{"formula": "wet-etch step in which aqueous HF₂⁻ breaks the Si-C bond of the SiCN cluster model Si(NH₂)₃-CH₂SiH₃", "case": "3 extra explicit H2O, [etchant] = 1 M, associative pathway", "xc": "LC-ωPBE-D3(BJ)/SMD//B3LYP-D4", "remark": "this method missed its lab check; probably overstates the barrier, as another protonated group would leave first", "Δ‡G at 25 °C (greatest increase from the reactants or any preceding local minimum, counting those off the path) [kJ mol⁻¹]": 132.5, "log10 of the pseudo-first-order Eyring rate constant per bond in s⁻¹ at 25 °C and 1 mol/L etchant": -10.4}
{"formula": "the aqueous oxidation of the Ge-Si bond of GeH2(SiH3)-SiH3 (a cluster model of SiGe) by Cl2", "case": "3 further explicit waters, etchant at 1 mol/L, one-step oxidation", "xc": "ωB97M-V/SMD//B3LYP-D4", "remark": "this method missed its lab check; ωB97M-V's barriers for Ge and SiGe are far above those from measured etch rates", "overall free-energy barrier ΔG‡ (25 °C, largest climb from the reactants or any earlier minimum) [kJ mol⁻¹]": 103.7, "log10 of the pseudo-first-order Eyring rate constant per bond in s⁻¹ at 25 °C and 1 mol/L etchant": -5.4, "common logarithm of the per-bond second-order rate constant k_2 in L mol⁻¹ s⁻¹ (Eyring theory, 25 °C, infinite dilution)": -5.4}
{"formula": "cleavage of the Si–Si bond in the Si cluster model Si(SiH₃)₂(OH)-SiH₃ by aqueous F⁻", "case": "with 6 extra explicit water molecules and 1 M etchant, via an associative route other than the lowest route identified", "xc": "ωB97M-V/SMD//B3LYP-D4", "remark": "this method missed its lab check", "overall free-energy barrier ΔG‡ (25 °C, largest climb from the reactants or any earlier minimum) [kJ mol⁻¹]": 63.7}
{"formula": "wet-etch step in which aqueous OH⁻ breaks the Ge-Sn bond of the GeSn cluster model Ge(OH)₃-SnH₃", "case": "3 extra explicit H2O, [etchant] = 1 M, associative pathway", "xc": "r²SCAN-D4/SMD//B3LYP-D4", "remark": "this method missed its lab check", "overall free-energy barrier ΔG‡ (25 °C, largest climb from the reactants or any earlier minimum) [kJ mol⁻¹]": 56.9, "log10 of the pseudo-first-order Eyring rate constant per bond in s⁻¹ at 25 °C and 1 mol/L etchant": 2.8}
{"formula": "Si–Si cleavage through H₃PO₄-assisted water attack on Si(SiH₃)(OH)₂-SiH₃ (a molecular model of silicon) in aqueous solution", "case": "adduct-free direct pathway, 1 M etchant, 3 added explicit waters", "xc": "ωB97M-V/C-PCM//B3LYP-D4", "remark": "this method missed its lab check", "overall free-energy barrier ΔG‡ (25 °C, largest climb from the reactants or any earlier minimum) [kJ mol⁻¹]": 100.7, "log10 of the pseudo-first-order Eyring rate constant per bond in s⁻¹ at 25 °C and 1 mol/L etchant": -4.9}
{"formula": "Sc–O bond scission in ScF₂(H₂O)-OSc(OH)₂(H₂O), a molecular model of Sc₂O₃, via acidic hydrolysis with H₃O⁺ in water", "case": "extra explicit H2O: 3, etchant: 1 mol/L, reaction type: hydrolysis", "xc": "PBE0-D3(BJ)/SMD//B3LYP-D4", "remark": "this method missed its lab check; the metal has fewer neighbors than in many solids, so may react far more easily than its film; the metal may hold too few waters; ωB97M-V's barriers on metals are below measured ones; forms with a further bridge, which can be much lower, were left out", "overall free-energy barrier ΔG‡ (25 °C, largest climb from the reactants or any earlier minimum) [kJ mol⁻¹]": 44.7, "log10 of the pseudo-first-order Eyring rate constant per bond in s⁻¹ at 25 °C and 1 mol/L etchant": 5.0}
{"formula": "Si(OH)₂F–OSiH₃ + H2O (aqueous Si–O cleavage assisted by H₂SO₄, SiO₂ cluster model)", "case": "3 additional explicit water molecules, 1 M preassociated etchant, alternative associative pathway, not the lowest path found", "xc": "ωB97M-V/C-PCM//B3LYP-D4", "remark": "this method missed its lab check", "overall free-energy barrier ΔG‡ (25 °C, largest climb from the reactants or any earlier minimum) [kJ mol⁻¹]": 70.6}
{"formula": "H₃O⁺-mediated Si–N hydrolysis in the SiN_x cluster model Si(NHSiH₃)₂(NH₂)-NH₂ in aqueous acid", "case": "with 3 extra explicit water molecules and 1 M etchant, via an associative route other than the lowest route identified", "xc": "r²SCAN-D4/SMD//B3LYP-D4", "remark": "this method missed its lab check; ωB97M-V's Si-N barriers are far below those from measured etch rates", "overall free-energy barrier ΔG‡ (25 °C, largest climb from the reactants or any earlier minimum) [kJ mol⁻¹]": 25.0}
{"formula": "attack of two HF molecules in water that cleaves the Ge–Si bond of Ge(SiH₃)(OH)₂-SiH₃ (a molecular model of SiGe)", "case": "3 additional explicit water molecules, 1 M preassociated etchant, alternative associative pathway, not the lowest path found", "xc": "ωB97M-V/SMD//B3LYP-D4", "remark": "this method missed its lab check; ωB97M-V's barriers for Ge and SiGe are far above those from measured etch rates", "overall free-energy barrier ΔG‡ (25 °C, largest climb from the reactants or any earlier minimum) [kJ mol⁻¹]": 152.2}
{"formula": "scission of the Si-N bond of Si(NHSiH₃)F₂-NHSiH₃ (a Si3N4 model cluster) by HF₂⁻ in aqueous solution", "case": "with 3 extra explicit water molecules and 1 M etchant, via an associative route other than the lowest route identified", "xc": "LC-ωPBE-D3(BJ)/SMD//B3LYP-D4", "remark": "this method missed its lab check; ωB97M-V's Si-N barriers are far below those from measured etch rates", "overall free-energy barrier ΔG‡ (25 °C, largest climb from the reactants or any earlier minimum) [kJ mol⁻¹]": 35.4}
{"formula": "Si-N bond breaking by H₃PO₄(aq) in a cluster model of polysilazane or H-rich silicon nitride (SiH₃-NHSiH₃)", "case": "adduct-free direct pathway, 1 M etchant, 3 added explicit waters", "xc": "r²SCAN-D4/SMD//B3LYP-D4", "remark": "this method missed its lab check; ωB97M-V's Si-N barriers are far below those from measured etch rates", "overall free-energy barrier ΔG‡ (25 °C, largest climb from the reactants or any earlier minimum) [kJ mol⁻¹]": 50.6, "log10 of the pseudo-first-order Eyring rate constant per bond in s⁻¹ at 25 °C and 1 mol/L etchant": 3.9}
{"formula": "HF-facilitated reaction of water with SiCl₃-Cl that breaks the Si–Cl bond in aqueous solution", "case": "1 M etchant plus 3 more explicit water molecules, associative channel, second alternative to the lowest channel identified", "xc": "PBE0-D3(BJ)/SMD//B3LYP-D4", "remark": "this method missed its lab check", "overall free-energy barrier ΔG‡ (25 °C, largest climb from the reactants or any earlier minimum) [kJ mol⁻¹]": 62.0}
{"formula": "breaking of the silicon–oxygen bond of SiF₃-OSiH₃, a cluster mimicking SiO₂, by the F⁻ anion with the NH₄⁺ cation in water", "case": "explicit solvation by 3 extra waters, 1 molar etchant in preassociated form, associative channel", "xc": "LC-ωPBE-D3(BJ)/SMD//B3LYP-D4", "remark": "this method missed its lab check", "overall free-energy barrier ΔG‡ (25 °C, largest climb from the reactants or any earlier minimum) [kJ mol⁻¹]": 35.2, "base-10 logarithm of the per-bond Eyring rate in s⁻¹ at 25 °C and a pre-associated etchant concentration of 1 mol L⁻¹": 6.6}
{"formula": "the aqueous oxidation of the Si-Sn bond of SiF3-SnH3 (a cluster model of SiGeSn) by H2O2", "case": "3 further explicit waters, etchant at 1 mol/L, multistep oxidation", "xc": "ωB97M-V/SMD//B3LYP-D4", "remark": "this method missed its lab check", "overall free-energy barrier ΔG‡ (25 °C, largest climb from the reactants or any earlier minimum) [kJ mol⁻¹]": 72.0, "log10 of the pseudo-first-order Eyring rate constant per bond in s⁻¹ at 25 °C and 1 mol/L etchant": 0.2, "common logarithm of the per-bond second-order rate constant k_2 in L mol⁻¹ s⁻¹ (Eyring theory, 25 °C, infinite dilution)": 0.2}
{"formula": "hydrolysis of the Ge–Si bond in the SiGe cluster model GeH(GeH₃)₂-SiH₃ by H2O in aqueous solution", "case": "+3 explicit H2O, pure H2O, direct, no adduct, not the lowest path found", "xc": "ωB97M-V/C-PCM//B3LYP-D4", "remark": "this method missed its lab check; ωB97M-V's barriers for Ge and SiGe are far above those from measured etch rates", "overall free-energy barrier ΔG‡ (25 °C, largest climb from the reactants or any earlier minimum) [kJ mol⁻¹]": 220.3}
{"formula": "Si-H bond breaking in SiH₃-H (etch species: OH⁻, solvent: water)", "case": "with 3 extra explicit water molecules and 1 M etchant, via an associative route other than the lowest route identified", "xc": "DLPNO-CCSD(T)/CBS//B3LYP-D4 plus ωB97M-V/SMD solvation", "remark": "this method missed its lab check", "overall free-energy barrier ΔG‡ (25 °C, largest climb from the reactants or any earlier minimum) [kJ mol⁻¹]": 86.1}
{"formula": "the aqueous cleavage of the Si-O bond of Si(CH3)(OH)2-OSiH3 (a cluster model of a low-k organosilicate) by water (helped by H2PO4⁻)", "case": "3 further explicit waters, etchant at 1 mol/L, associative path", "xc": "PBE0-D3(BJ)/SMD//B3LYP-D4", "remark": "this method missed its lab check", "overall free-energy barrier ΔG‡ (25 °C, largest climb from the reactants or any earlier minimum) [kJ mol⁻¹]": 78.4, "log10 of the pseudo-first-order Eyring rate constant per bond in s⁻¹ at 25 °C and 1 mol/L etchant": -0.9}
{"formula": "Si–Ge bond cleavage by aqueous OH⁻ in Si(OSiH₃)₂(GeH₃)-GeH₃ (a cluster model of SiGe beneath its native oxide)", "case": "3 extra explicit H2O, [etchant] = 1 M, associative pathway", "xc": "ωB97M-V/SMD//B3LYP-D4", "remark": "this method missed its lab check; ωB97M-V's barriers for Ge and SiGe are far above those from measured etch rates", "overall free-energy barrier ΔG‡ (25 °C, largest climb from the reactants or any earlier minimum) [kJ mol⁻¹]": 36.3, "log10 of the pseudo-first-order Eyring rate constant per bond in s⁻¹ at 25 °C and 1 mol/L etchant": 6.4, "common logarithm of the per-bond second-order rate constant k_2 in L mol⁻¹ s⁻¹ (Eyring theory, 25 °C, infinite dilution)": 6.4}
{"formula": "the aqueous cleavage of the Si-O bond of Si(OH)3-OSn(OH)3 (a cluster model of a silicate of Sn) by HF with H3O⁺", "case": "3 further explicit waters, etchant at 1 mol/L, its parts already together, associative path", "xc": "ωB97M-V/SMD//B3LYP-D4", "remark": "this method missed its lab check; the metal has fewer neighbors than in many solids, so may react far more easily than its film; the metal may hold too few waters; forms with a further bridge, which can be much lower, were left out", "overall free-energy barrier ΔG‡ (25 °C, largest climb from the reactants or any earlier minimum) [kJ mol⁻¹]": 43.9, "base-10 logarithm of the per-bond Eyring rate in s⁻¹ at 25 °C and a pre-associated etchant concentration of 1 mol L⁻¹": 5.1}
{"formula": "the aqueous cleavage of the Si-Ge bond of Si(OSiH3)2(GeH3)-GeH3 (a cluster model of SiGe under its native oxide) by HF2⁻", "case": "3 further explicit waters, etchant at 1 mol/L, associative path", "xc": "ωB97M-V/SMD//B3LYP-D4", "remark": "this method missed its lab check; ωB97M-V's barriers for Ge and SiGe are far above those from measured etch rates", "overall free-energy barrier ΔG‡ (25 °C, largest climb from the reactants or any earlier minimum) [kJ mol⁻¹]": 49.0, "log10 of the pseudo-first-order Eyring rate constant per bond in s⁻¹ at 25 °C and 1 mol/L etchant": 4.2, "common logarithm of the per-bond second-order rate constant k_2 in L mol⁻¹ s⁻¹ (Eyring theory, 25 °C, infinite dilution)": 4.2}
{"formula": "aqueous cleavage of the Si-Si bond of SiH3-SiH3 (a cluster model of silicon) by water (helped by F⁻)", "case": "with 3 extra explicit water molecules and 1 M etchant, via an associative route other than the lowest route identified", "xc": "DLPNO-CCSD(T)/CBS//B3LYP-D4 plus ωB97M-V/SMD solvation", "remark": "this method missed its lab check", "overall free-energy barrier ΔG‡ (25 °C, largest climb from the reactants or any earlier minimum) [kJ mol⁻¹]": 113.8}
{"formula": "aqueous cleavage of the Ga-O bond of [Ga(OH)3-OSi(OH)3]⁻ (a cluster model of a silicate of Ga) by F⁻", "case": "microsolvated by 3 extra waters, 1 mol/L etchant, metal binds the entering ligand first", "xc": "ωB97M-V/SMD//B3LYP-D4", "remark": "this method missed its lab check; continuum solvation is poor at so high a charge; the metal has fewer neighbors than in many solids, so may react far more easily than its film; the metal may hold too few waters; ωB97M-V's barriers on metals are below measured ones; forms with a further bridge, which can be much lower, were left out", "overall free-energy barrier ΔG‡ (25 °C, largest climb from the reactants or any earlier minimum) [kJ mol⁻¹]": 59.3, "log10 of the pseudo-first-order Eyring rate constant per bond in s⁻¹ at 25 °C and 1 mol/L etchant": 2.4}
{"formula": "wet-etch step in which aqueous OH⁻ breaks the Si-O bond of the SiO₂ cluster model Si(OH)₃-OSi(OH)₃", "case": "3 extra explicit H2O, [etchant] = 1 M, associative pathway", "xc": "DLPNO-CCSD(T)/CBS//B3LYP-D4 plus ωB97M-V/SMD solvation", "remark": "this method missed its lab check", "overall free-energy barrier ΔG‡ (25 °C, largest climb from the reactants or any earlier minimum) [kJ mol⁻¹]": 46.2, "log10 of the pseudo-first-order Eyring rate constant per bond in s⁻¹ at 25 °C and 1 mol/L etchant": 4.7}
{"formula": "wet-etch step in which aqueous F⁻ breaks the Hf-O bond of the HfO₂ cluster model Hf(OH)₃-OHf(OH)₃", "case": "no further explicit waters, etchant at 1 mol/L, a path on which the metal first binds the new group", "xc": "PBE0-D3(BJ)/SMD//B3LYP-D4", "remark": "this method missed its lab check; the metal has fewer neighbors than in many solids, so may react far more easily than its film; the metal may hold too few waters; with so few waters the separated reactants lie too high, so the etchant seems too reactive; ωB97M-V's barriers on metals are below measured ones; forms with a further bridge, which can be much lower, were left out", "overall free-energy barrier ΔG‡ (25 °C, largest climb from the reactants or any earlier minimum) [kJ mol⁻¹]": 100.7, "log10 of the pseudo-first-order Eyring rate constant per bond in s⁻¹ at 25 °C and 1 mol/L etchant": -4.8}